Simulation summary

| Formula | System | Functional | Remark | Reaction energy (from the separated reactants to the separated products) [eV] | Reaction energy (from the separated reactants to the adsorbed products, before desorption) [eV] | Desorption energy of both gaseous products [eV] |
|---|---|---|---|---|---|---|
| low-cristobalite SiO2(101) carrying 4.9 single silanol (≡Si–OH) sites per nm² | etch step (*NH)SiF(CH3)2 + HF(g) + NH3(g) → *NH2 + NH3(g) + SiF2(CH3)2(g) (HF breaking the last Si-N back bond, with NH3 as the proton's relay), 1.63 nm² cell | rev-vdW-DF2//r2SCAN+rVV10 | not checked against measurements | -0.57 | -1.21 | 0.64 |